Formula	Space group	Case	Functional	Net spin on all the Au atoms [electrons]	Net spin on all the In atoms [electrons]	Net spin on all the Si atoms [electrons]
diamond cubic Si	Fd-3m	Au on Si's site next to In on Si's site, charge -1, spin 1/2, about Cs symmetry	r2SCAN on HSE06 geometries	0.16	0.01	0.83